First-principles data

| formula | system | method | remark | result |
|---|---|---|---|---|
| bare ruthenium(0001) | reaction MoCl5 → MoCl5* (between the inhibitors) at a full inhibitor layer of acetylacetone (enol) (bound by Hacac → C5H7O2* + ½ H2; 2.5 per nm²), A = 1.57 nm² per cell | rev-vdW-DF2//r2SCAN+rVV10 | not checked against measurements; its electronic state is in doubt; the inhibitors move aside, over an unknown barrier | ΔE, separated reactants → adsorbed products -3.10 eV |
| surface step CH3C(CH2)CH3* + O* → CH3C(CH2)CH2* + OH* on the (111) face of molybdenum | - | optB88-vdW//rev-vdW-DF2 | not checked against measurements | Δ_rE for separately adsorbed species 0.20 eV |